Computed values

Within ωB97X-D3(BJ), the gas-phase ligand exchange Nb(N(CH3)2)5 + Al(CH3)3 → Nb(N(CH3)2)4(CH3) + Al(N(CH3)2)(CH3)2 is found to have a length of the newly formed Nb–C bond in the first product of 2.20 Å, a Nb–C Mayer bond order in the first product (new bond) of 1.13, a net atomic charge of Nb in the first product by Hirshfeld partitioning of 0.82 e, a length of the newly formed Al–N bond in the second product of 1.78 Å, a MBO of the newly formed Al–N bond in product 2 of 1.14 and a net charge on Al in the second product from Hirshfeld population analysis of 0.57 e.